DFT results

At the r2SCAN level, H at the Σ5 (001) twist grain boundary in fcc Cu (most stable interstitial site, one solute atom per 0.64 nm²) (remark: this method missed its lab check) shows an energy change on moving the solute from an interstitial site in bulk Cu to the segregation site of -0.13 eV.